DFT results

* Na2HgSe2 (110) [No. 139], 9.0 Å film: SCAN (remark: doubtful: it includes the strain energy of another functional's geometry) surface formation energy 0.2 J m⁻²
* Ti4Ru5Al (101) [No. 123], 8.9 Å film: PBEsol surface formation energy 3.2 J m⁻²
* D88 Ti5Si3, Cu substitutional on Si, 8.33% Cu: HSE06 density of states within about 0.4 eV of the Fermi energy 0.433 states/eV per atom
* LaYBi (100) [No. 129], 11.5 Å film: PBEsol surface formation energy 1.0 J m⁻²